Task: estimate the PET-OMAD-S (machine-learned potential) result for InScN₂ (indium scandium nitride) (P3m1).
Answer: energy of formation -0.89 eV/atom